## hexagonal LaPd5 (P6/mmm)
r2SCAN meta-GGA results
resistivity ρ at 300 K: 48.0 μΩ-cm

## orthorhombic B2Rh2Sr (Fddd)
r2SCAN meta-GGA results
resistivity ρ at 300 K: 37.0 μΩ-cm

## orthorhombic Ca4PtZn3 (Pmm2)
PBEsol + SOC results
resistivity ρ at 300 K: 30.0 μΩ-cm

## CaCu5-type Pt5Sr
r2SCAN meta-GGA results
resistivity ρ at 300 K: 17.0 μΩ-cm

## orthorhombic lanthanum monogermanide (Cmcm)
r2SCAN meta-GGA results
resistivity ρ at 300 K: 66.0 μΩ-cm
expt.: LaGe (Pnma): resistivity = 67 μΩ cm (298 K)

## hexagonal AuInLa (P-62m)
PBEsol + SOC results
resistivity ρ at 300 K: 49.0 μΩ-cm

## La2MgGa7 (P-4m2)
r2SCAN meta-GGA results
resistivity ρ at 300 K: 47.0 μΩ-cm

## CCdTi2 MAX phase
r2SCAN meta-GGA results
resistivity ρ at 300 K: 16.0 μΩ-cm